DFT results

According to DFT (r2SCAN), ScHf3Ti5 in P-62m (species: CH4 O2) has an energy given off on taking up CH4 of 5.55 eV per molecule, a mass that the first step takes up as CH4 of 0.90 %, an energy given off on taking up O2 of 12.86 eV per molecule and a mass that the first step takes up as O2 of 2.6 %. According to rev-vdW-DF2, monoclinic molybdenum rhenium osmium arsenide MoRe16OsAs42 in Cm, No. 8 has a formation energy of -0.1 eV/atom. At the r2SCAN0 level, triclinic strontium yttrium chromium fluoride Sr3Y8CrF32 in P1, No. 1 (remark: the magnetic order is undecided) shows a largest atomic moment of 3.09 μB and a magnetisation of 0.08 T. At the PBE0 level, tetragonal CaZnC2O6 in P-421m, No. 113 shows a calculated least direct gap of 6.45 eV and a density of 3.10 g/cm³. In the lab, CaZnC2O6 (minrecordite, R-3) shows a density of 3.445 g/cm³ (calculated from measured cell, X-ray density). According to DFT (r2SCAN), the (110) facet of tetragonal Cu-Au-Al compound CuAu3Al2 in P4mm, No. 99 has an adsorption energy of H by r2SCAN of 0.14 eV, an adsorption energy of CO by r2SCAN of -0.60 eV and an adsorption energy of H less that of CO by r2SCAN of 0.73 eV. At the learned potential, on a structure that it relaxed and DFT didn't level, the (001) facet of tetragonal zirconium copper germanide ZrCuGe2 in P4/nmm, No. 129 (slab: large) shows an adsorption energy of H by a learned potential, on a structure that it relaxed and DFT didn't of -0.43 eV, an adsorption energy of OH by a learned potential, on a structure that it relaxed and DFT didn't of -1.72 eV and an adsorption energy of H less that of OH by a learned potential, on a structure that it relaxed and DFT didn't of 1.29 eV. At the HSE06+D3 level, tetragonal ordered Mg0.8Cd0.2S in I4/m, No. 87 shows a calculated least direct gap of 3.38 eV, a calculated band gap with spin-orbit coupling of 3.09 eV, a density of 3.55 g/cm³ and an energy above competing phases of 25 meV/atom. According to hybrid DFT (HSE06), RbLiO in P4/nmm has a calculated band gap of 3.6 eV. According to hybrid DFT (HSE06), orthorhombic ordered Mg0.5Cd0.5Te in Pna21, No. 33 (carriers: holes) has a hole mass in HSE06, in the lightest direction of 0.78 mₑ, a hole mass in HSE06, in the heaviest direction of 1.00 mₑ, an assured density-of-states mass of the holes in HSE06 of 0.85 mₑ, a complexity factor of the holes in HSE06 of 1.0, an assured complexity factor of the holes in HSE06 of 1.0 and a least vertical distance from the holes' band to the next, near its edge, in HSE06 of 0.03 eV. At the DFT (r2SCAN) level, the (001) facet of orthorhombic Fe-Pt-Ga compound Fe3Pt2Ga in Immm, No. 71 (slab: large) shows an adsorption energy of O by r2SCAN of 0.66 eV. According to DFT (r2SCAN), trigonal SrSi4O9 in P321, No. 150 has a hole self-trapping energy of 0.98 eV, a depth of the self-trapped hole's level of 2.86 eV and a depth of the level of a hole self-trapped on O of 2.86 eV. At the DFT (r2SCAN) level, tetragonal Lu-Ru-Al compound Lu2RuAl in P4/mmm, No. 123 shows a surface energy of the lowest termination of the easiest face of 0.68 J/m² and a work function of the lowest termination of the easiest face of 2.93 eV. At the DFT (r2SCAN) level, FeCoPt2 in P4/mmm shows a volume of 14 Å³/atom. At the hybrid DFT (HSE06) level, Sn2O3 in R-3 shows a formation energy of -1.5 eV/atom. At the DFT (r2SCAN) level, the (11-1) facet of monoclinic yttrium tungsten carbide Y2WC2 in C2/c, No. 15 shows a surface energy of 1.7 J/m2. According to DFT (r2SCAN), rhombohedral ordered Hf0.375Zr0.625N in R-3m, No. 166 has a shear modulus of 161 GPa and a Young's modulus of 403 GPa. At the DFT (r2SCAN) level, the (11-2) facet of monoclinic ordered ScGa0.5Al0.5O3 in P21/c, No. 14 shows a surface energy of 1.5 J/m2. According to DFT (PBEsol), Zr2ON2 in C2/c has a density of 5.97 g/cm³ and an energy above competing phases of 80 meV/atom. According to DFT (r2SCAN), Pt6SnSb in P4mm has a density of 16.85 g/cm³, an energy above competing phases of 42 meV/atom, a cohesive energy of 5.27 eV/atom and a states at Fermi level of 0.49 per eV per atom. At the DFT (r2SCAN) level, the (013) facet of orthorhombic Ba3HgP8F48 in Amm2, No. 38 (remark: perhaps lowered by a distortion) shows a surface energy of 0.2 J/m2. At the DFT (r2SCAN) level, the (13-3) surface of Ta5C3N3 in C2/m shows a work function of 3.6 eV. At the r2SCAN+D4 level, the (001) facet of monoclinic Zr-Bi compound ZrBi3 in P21/m, No. 11 shows a surface energy of 0.2 J/m2. At the hybrid DFT (HSE06) level, orthorhombic Cu2Mg2S3O12 in Pbcn, No. 60 shows a calculated band gap of 4.3 eV. At the DFT (r2SCAN) level, LiSr2Nb5O10 in Cmc21 shows an electronic permittivity by r2SCAN of 7.91.